gas-phase oxidative addition Rh[MeNC(Me)NMe](CO)2 + Si2H6 → Rh[MeNC(Me)NMe](SiH3)2(CO)2, Me-amd: N,N'-dimethylacetamidinate / transition-state theory with Eckart tunneling on PW6B95-D3(BJ)//ωB97X-D3(BJ) (remark: the same calculation in ωB97M-V missed its lab check on rates; may be far slower at low pressure) / log10 of the rate constant in cm³ molecule⁻¹ s⁻¹ (100 °C, high-pressure limit) -21.0 / log10 of the rate constant in cm³ molecule⁻¹ s⁻¹ (200 °C, high-pressure limit) -19.7 / log10 of the rate constant in cm³ molecule⁻¹ s⁻¹ (300 °C, high-pressure limit) -18.9 / log10 of the rate constant in cm³ molecule⁻¹ s⁻¹ (400 °C, high-pressure limit) -18.3
gas-phase reaction TaHBr4 + H2 → TaH2Br3 + HBr / transition-state theory with Eckart tunneling on ωB97M-V//ωB97X-D3(BJ) (remark: this method missed its lab check on rates) / log10 of the rate constant in cm³ molecule⁻¹ s⁻¹ (100 °C, high-pressure limit) -29.4 / log10 of the rate constant in cm³ molecule⁻¹ s⁻¹ (200 °C, high-pressure limit) -25.6 / log10 of the rate constant in cm³ molecule⁻¹ s⁻¹ (300 °C, high-pressure limit) -23.1 / log10 of the rate constant in cm³ molecule⁻¹ s⁻¹ (400 °C, high-pressure limit) -21.4
the gas-phase silylation Al(CH3)2Cl + Si2Cl6 → Al(SiCl3)(CH3)Cl + SiCl3CH3 / transition-state theory with Eckart tunneling on ωB97M-V//ωB97X-D3(BJ) (remark: not checked against measurements) / log10 of the rate constant in cm³ molecule⁻¹ s⁻¹ (100 °C, high-pressure limit) -31.3 / log10 of the rate constant in cm³ molecule⁻¹ s⁻¹ (200 °C, high-pressure limit) -28.1 / log10 of the rate constant in cm³ molecule⁻¹ s⁻¹ (300 °C, high-pressure limit) -26.0 / log10 of the rate constant in cm³ molecule⁻¹ s⁻¹ (400 °C, high-pressure limit) -24.5
gas-phase silylation reaction VCl4 + SiH2Cl2 → V(SiHCl2)Cl3 + HCl / transition-state theory with Eckart tunneling on PW6B95-D3(BJ)//ωB97X-D3(BJ) (remark: not checked against measurements; spin-contaminated) / log10 of the rate constant in cm³ molecule⁻¹ s⁻¹ (100 °C, high-pressure limit) -35.2 / log10 of the rate constant in cm³ molecule⁻¹ s⁻¹ (200 °C, high-pressure limit) -30.7 / log10 of the rate constant in cm³ molecule⁻¹ s⁻¹ (300 °C, high-pressure limit) -27.8 / log10 of the rate constant in cm³ molecule⁻¹ s⁻¹ (400 °C, high-pressure limit) -25.7
gas-phase reaction GeClI3 + HI → GeI4 + HCl / transition-state theory with Eckart tunneling on ωB97M-V//ωB97X-D3(BJ) (remark: this method missed its lab check on rates) / log10 of the rate constant in cm³ molecule⁻¹ s⁻¹ (100 °C, high-pressure limit) -34.5 / log10 of the rate constant in cm³ molecule⁻¹ s⁻¹ (200 °C, high-pressure limit) -30.0 / log10 of the rate constant in cm³ molecule⁻¹ s⁻¹ (300 °C, high-pressure limit) -27.1 / log10 of the rate constant in cm³ molecule⁻¹ s⁻¹ (400 °C, high-pressure limit) -25.1
insertion reaction HfF4 + SiF2 → Hf(SiF3)F3 in the gas phase / transition-state theory with Eckart tunneling on r2SCAN-D4//ωB97X-D3(BJ) (remark: the same calculation in ωB97M-V missed its lab check on rates; a lower saddle may exist; part of the path wasn't followed, so the barrier may be higher; a far lower saddle may exist; overstated, as the saddle lies below the reactants; may be far slower at low pressure; another path may be far faster) / log10 of the rate constant in cm³ molecule⁻¹ s⁻¹ (100 °C, high-pressure limit) -12.2 / log10 of the rate constant in cm³ molecule⁻¹ s⁻¹ (200 °C, high-pressure limit) -12.5 / log10 of the rate constant in cm³ molecule⁻¹ s⁻¹ (300 °C, high-pressure limit) -12.6 / log10 of the rate constant in cm³ molecule⁻¹ s⁻¹ (400 °C, high-pressure limit) -12.7
gas-phase reaction Ru(C2H5)Cp(CO) + Si(NH2)(OSiH3)3 → RuH(NHSi(OSiH3)3)(C2H5)Cp(CO), second reactant: a molecular model of an amino group on oxide; surface modeled: silicon oxynitride / transition-state theory with Eckart tunneling on PBE0-D3(BJ)//ωB97X-D3(BJ) (remark: not checked against measurements) / log10 of the rate constant in cm³ molecule⁻¹ s⁻¹ (100 °C, high-pressure limit) -26.1 / log10 of the rate constant in cm³ molecule⁻¹ s⁻¹ (200 °C, high-pressure limit) -24.3 / log10 of the rate constant in cm³ molecule⁻¹ s⁻¹ (300 °C, high-pressure limit) -23.2 / log10 of the rate constant in cm³ molecule⁻¹ s⁻¹ (400 °C, high-pressure limit) -22.3
the gas-phase protolysis WO2(NH2)Cl + NH3 → WO2(NH2)2 + HCl / transition-state theory with Eckart tunneling on PBE0-D3(BJ)//ωB97X-D3(BJ) (remark: the same calculation in ωB97M-V missed its lab check on rates) / log10 of the rate constant in cm³ molecule⁻¹ s⁻¹ (100 °C, high-pressure limit) -20.7 / log10 of the rate constant in cm³ molecule⁻¹ s⁻¹ (200 °C, high-pressure limit) -19.2 / log10 of the rate constant in cm³ molecule⁻¹ s⁻¹ (300 °C, high-pressure limit) -18.1 / log10 of the rate constant in cm³ molecule⁻¹ s⁻¹ (400 °C, high-pressure limit) -17.4
addition reaction WO2Cl2 + GeH4 → W(GeH3O)(OH)Cl2 in the gas phase / transition-state theory with Eckart tunneling on PBE0-D3(BJ)//ωB97X-D3(BJ) (remark: not checked against measurements; needs a change of spin, so may be far slower; may be far slower at low pressure; a path in another spin may be far faster; strong spin-orbit coupling is left out) / log10 of the rate constant in cm³ molecule⁻¹ s⁻¹ (100 °C, singlet path, high-pressure limit) -41.1 / log10 of the rate constant in cm³ molecule⁻¹ s⁻¹ (200 °C, singlet path, high-pressure limit) -35.3 / log10 of the rate constant in cm³ molecule⁻¹ s⁻¹ (300 °C, singlet path, high-pressure limit) -31.4 / log10 of the rate constant in cm³ molecule⁻¹ s⁻¹ (400 °C, singlet path, high-pressure limit) -28.7
gas-phase protolysis Ti(N(CH3)2)2Cl2 + CH3OH → Ti(N(CH3)2)(CH3O)Cl2 + HN(CH3)2 / transition-state theory with Eckart tunneling on ωB97M-V//ωB97X-D3(BJ) (remark: this method missed its lab check on rates; overstated, as the saddle lies below the reactants) / log10 of the rate constant in cm³ molecule⁻¹ s⁻¹ (100 °C, high-pressure limit) -15.2 / log10 of the rate constant in cm³ molecule⁻¹ s⁻¹ (200 °C, high-pressure limit) -15.2 / log10 of the rate constant in cm³ molecule⁻¹ s⁻¹ (300 °C, high-pressure limit) -15.1 / log10 of the rate constant in cm³ molecule⁻¹ s⁻¹ (400 °C, high-pressure limit) -15.1
vapor-phase conversion of Mo(CO)5 into MoHBr(CO)5 via HBr oxidative addition / transition-state theory with Eckart tunneling on ωB97M-V//ωB97X-D3(BJ) (remark: this method missed its lab check on rates; part of the path wasn't followed, so the barrier may be higher; overstated, as the saddle lies below the reactants; may be far slower at low pressure) / log10 of the rate constant in cm³ molecule⁻¹ s⁻¹ (100 °C, high-pressure limit) -9.6 / log10 of the rate constant in cm³ molecule⁻¹ s⁻¹ (200 °C, high-pressure limit) -9.6 / log10 of the rate constant in cm³ molecule⁻¹ s⁻¹ (300 °C, high-pressure limit) -9.8 / log10 of the rate constant in cm³ molecule⁻¹ s⁻¹ (400 °C, high-pressure limit) -10.1
the gas-phase ligand exchange SiHCl3 + SiF4 → SiHCl2F + SiClF3 / transition-state theory with Eckart tunneling on PBE0-D3(BJ)//ωB97X-D3(BJ) (remark: not checked against measurements) / log10 of the rate constant in cm³ molecule⁻¹ s⁻¹ (100 °C, high-pressure limit) -36.9 / log10 of the rate constant in cm³ molecule⁻¹ s⁻¹ (200 °C, high-pressure limit) -32.1 / log10 of the rate constant in cm³ molecule⁻¹ s⁻¹ (300 °C, high-pressure limit) -29.0 / log10 of the rate constant in cm³ molecule⁻¹ s⁻¹ (400 °C, high-pressure limit) -26.7
vapor-phase protonolysis of Al(CH3CH(CH3)O)(CH3)2 with CH3OH, yielding Al(CH3CH(CH3)O)(CH3O)(CH3) + CH4 / transition-state theory with Eckart tunneling on r2SCAN-D4//ωB97X-D3(BJ) (remark: the same calculation in ωB97M-V missed its lab check on rates; overstated, as the saddle lies below the reactants) / log10 of the rate constant in cm³ molecule⁻¹ s⁻¹ (100 °C, high-pressure limit) -11.2 / log10 of the rate constant in cm³ molecule⁻¹ s⁻¹ (200 °C, high-pressure limit) -12.0 / log10 of the rate constant in cm³ molecule⁻¹ s⁻¹ (300 °C, high-pressure limit) -12.5 / log10 of the rate constant in cm³ molecule⁻¹ s⁻¹ (400 °C, high-pressure limit) -12.9
gas-phase reaction IrCl3 + H2O2 → Ir(OOH)Cl2 + HCl / transition-state theory with Eckart tunneling on r2SCAN-D4//ωB97X-D3(BJ) (remark: the same calculation in ωB97M-V missed its lab check on rates; overstated, as the saddle lies below the reactants; strong spin-orbit coupling is left out) / log10 of the rate constant in cm³ molecule⁻¹ s⁻¹ (100 °C, high-pressure limit) -10.4 / log10 of the rate constant in cm³ molecule⁻¹ s⁻¹ (200 °C, high-pressure limit) -10.5 / log10 of the rate constant in cm³ molecule⁻¹ s⁻¹ (300 °C, high-pressure limit) -10.9 / log10 of the rate constant in cm³ molecule⁻¹ s⁻¹ (400 °C, high-pressure limit) -11.3
gas-phase reaction MoO2(acac)2 + SiH3NHSiH3 → MoO(N(SiH3)2)(acac)2(OH), second reactant: a molecular model of an imide bridge; surface modeled: silicon nitride; acac: acetylacetonate / transition-state theory with Eckart tunneling on ωB97M-V//ωB97X-D3(BJ) (remark: not checked against measurements; part of the path wasn't followed, so the barrier may be higher) / log10 of the rate constant in cm³ molecule⁻¹ s⁻¹ (100 °C, high-pressure limit) -33.6 / log10 of the rate constant in cm³ molecule⁻¹ s⁻¹ (200 °C, high-pressure limit) -30.1 / log10 of the rate constant in cm³ molecule⁻¹ s⁻¹ (300 °C, high-pressure limit) -27.8 / log10 of the rate constant in cm³ molecule⁻¹ s⁻¹ (400 °C, high-pressure limit) -26.0
gas-phase reaction SnClF3 + HF → SnF4 + HCl / transition-state theory with Eckart tunneling on ωB97M-V//ωB97X-D3(BJ) (remark: this method missed its lab check on rates) / log10 of the rate constant in cm³ molecule⁻¹ s⁻¹ (100 °C, high-pressure limit) -20.3 / log10 of the rate constant in cm³ molecule⁻¹ s⁻¹ (200 °C, high-pressure limit) -18.8 / log10 of the rate constant in cm³ molecule⁻¹ s⁻¹ (300 °C, high-pressure limit) -17.8 / log10 of the rate constant in cm³ molecule⁻¹ s⁻¹ (400 °C, high-pressure limit) -17.0
gas-phase abstraction step [Ni(dmap)2] + OH → [Ni(CH3N(CH2)CH2CH(CH3)O)(dmap)] + H2O, dmap: 1-dimethylamino-2-propoxide / transition-state theory with Eckart tunneling on PW6B95-D3(BJ)//ωB97X-D3(BJ) (ωB97X-V for some structures) (remark: not checked against measurements; overstated, as the saddle lies below the reactants) / log10 of the rate constant in cm³ molecule⁻¹ s⁻¹ (100 °C, high-pressure limit) -9.3 / log10 of the rate constant in cm³ molecule⁻¹ s⁻¹ (200 °C, high-pressure limit) -9.2 / log10 of the rate constant in cm³ molecule⁻¹ s⁻¹ (300 °C, high-pressure limit) -9.2 / log10 of the rate constant in cm³ molecule⁻¹ s⁻¹ (400 °C, high-pressure limit) -9.3